According to LDA, an atomically thin sheet of KI (potassium iodide) (cell parameters taken from TlI) has a lowest q = 0 optical phonon frequency ν_opt (minus sign if imaginary) of 24.95 cm⁻¹. At the revPBE level, MnFe2Pt2Ni7 in Pmmm, no. 47 (+2% uniaxial strain parallel to [001]) shows a magnetic moment per atom of 1.22 μB per atom. At the LDA (VWN) level, ScSbSe2Te in P2/m, no. 10 shows a computed band gap Eg of 0.21 eV. According to GGA-PBEsol, Ba2Ag2CTe in P-6m2, no. 187 has a cell volume per atom of 26.4 Å³/atom. At the vdW-DF-C09 level, PbCdSSe in R3m, no. 160 ((0001) in-plane biaxial strain of -1.5%) (remark: doubtful) shows an average electron effective mass of 0.29 m_e. At the LDA level, NaICl2 in R-3m shows an E_f of -1.10 eV atom⁻¹. According to r²SCAN, an atomically thin sheet of WTe2 (tungsten ditelluride) has an average in-plane Young's modulus of the sheet of 91.49 N/m. At the PBE+D3(BJ) level, Cs6PAs in P-6m2 (remark: doubtful) shows an electronic density of states near the Fermi level (within about 0.2 eV) of 0.114 states/eV per atom.